compound	space group	case	theory	average DOS within approximately ±0.2 eV of the Fermi level [states/eV per atom]
CHf2N4Ti3	I4mm	-	HSEsol	0.309
Zr4RuAlC2 (zirconium ruthenium aluminum carbide)	P-6m2	(11-20) face, d_slab = 4.9 Å	DFT (LDA)	0.842